According to r2SCAN meta-GGA, a Pd dopant on a Cu site (Pd_Cu) (next to 5 Al, 2 Cu and 3 Pt) in Al4Cu3Pt2 (P2/m) (1/12 substitution) has a mean density of states in a window of roughly ±0.4 eV centred on EF of 0.321 states/eV per atom. According to r2SCAN+rVV10, a neutral O monovacancy (V_O) (3-fold site) in HfMnAs2O8 (I-4m2) (36-atom supercell, referenced to the pure elements) (remark: not the ground state) has an energy of formation of 2.57 eV. At the HSE06 hybrid DFT level, the MgSeO3(100) surface (Pnma) (film thickness 8.8 Å) shows an ionisation energy of 7.50 eV. According to r2SCAN meta-GGA, a neutral Ir monovacancy (V_Ir) (4-fold site) in Ga4CoIr3Y2 (P-4m2) (30-atom supercell, referenced to the pure elements) has an energy of formation of 1.37 eV.